Computed values

Formula	Space group	Case	Functional	Remark	Substitution energy E_sub [eV]
Cu10Sn3	P63/m	Li substituting for Cu (site 1 of 4), 1 in 20	r2SCAN+rVV10	-	-0.7
Mg3CdS4 (magnesium cadmium sulfide)	P-43m	gallium substitutional on cadmium, 1/8 substitution	r2SCAN	-	1.5
ThSi2-type yttrium disilicide	I41/amd	lutetium substitutional on yttrium, 1/10 substitution	HSE06	doubtful: it includes the strain energy of another functional's geometry	0.4
Zr3S2Te4	P3m1	hafnium substitutional on zirconium (site 2 of 3), 1/12 substitution	rev-vdW-DF2	doubtful: it includes the strain energy of another functional's geometry	0.2
Pb5SnS2Te4	Pm	Na substituting for Pb (site 3 of 5), 1 in 10	r2SCAN	-	-0.7
HgZn2S2Te	P3m1	antimony substitutional on tellurium (next to 4 Zn), 1/8 substitution	mBEEF	doubtful: it includes the strain energy of another functional's geometry	1.4
rhombohedral LaAlO3	R-3c	V substituting for La, 1 in 8	r2SCAN	doubtful: it includes the strain energy of another functional's geometry	5.3
B5P2As2Sb	R3m	bismuth substitutional on arsenic (site 2 of 2), 1/6 substitution	PBEsol	-	2.3